Calculated properties

We ran r²SCAN+rVV10 on SnGeS2 [P21/m] and found that its density is 4.66 g/cc, its signed distance to the hull of all other phases (positive above) is 20 meV per atom and its crystal binding energy relative to isolated atoms is 3.81 eV/atom.